Computed values

HSE06 gives Rh₂Pd₃ (space group I4/mmm, #139) a mean atomic volume of 14 Å^3/atom.